Calculated properties

AgP3O8 (space group C2/m) by hybrid DFT (HSE06) => lattice constant a 7.691 Å, lattice constant b 4.834 Å, lattice constant c 8.259 Å